Simulation summary

compound  space group  experiment  method  remark  energy of formation [eV per atom]
Ca6SSe5  C2/m, monoclinic  -  LDA  -  -2.16
IrRhRuTa  Pmmm, orthorhombic  -  r²SCAN  -  -0.56
ordered PbGe0.5Sn0.5  Pmm2, orthorhombic  -  LDA  -  0.17
CrMgO6Te  P312, trigonal  -  mBEEF  -  -1.92
AsLaORh  P4/nmm, tetragonal  -  vdW-DF-C09  doubtful: it includes the strain energy of another functional's geometry  -2.05
Mo3N5Ta2  P-6m2, hexagonal  -  r²SCAN  -  -0.74
ordered Ba1.5Sr0.5PbS4  C2, monoclinic  -  rev-vdW-DF2  -  -1.43
Cd4Hg2S3Te2Se  Cm  -  r²SCAN  -  -0.51
LaCuN  P4/nmm  -  PBEsol  -  -0.74
Ba3CaSe4  P4/mmm  -  LDA  -  -2.02
Mn3O4Zn  P-43m, cubic  -  r²SCAN+rVV10  not the ground state  -1.79
TaTiHf3NbSi4  Pm  -  r²SCAN+D3(BJ)  -  -0.86
AlInGaBAs4  Pm  -  MS1  -  -0.18
Hf2NTaTi  P4/mmm, tetragonal  -  r²SCAN  -  -0.77
Al2RhRu  P4/mmm, tetragonal  -  PET-OMAD-S (machine-learned potential)  -  -0.90
CuGaSeTe  Cc  -  PBEsol  -  -0.33
AuRuZnZr  I-4m2, tetragonal  -  TM  doubtful: it includes the strain energy of another functional's geometry  -0.37
CuO6ScSi2  R32, rhombohedral  -  PBEsol  -  -2.39
CN3Nb2Zr2  P4mm, tetragonal  -  HSE06  -  -1.35
LaRuCoAs2  I-4m2  -  PBEsol  -  -0.76
S6SnTiZr  P3m1, trigonal  -  rVV10  -  -1.19
Al2Ti3Zn  Cmmm, orthorhombic  -  HSE06  -  -0.35
ClKO4  I-42m, tetragonal  ClKO4 (Pnma): formation enthalpy = -432.75 kJ/mol (298 K)  MACE-MPA-0 (machine-learned potential)  -  -0.82
Cr3N2  R-3m  -  r²SCAN+rVV10  -  -0.46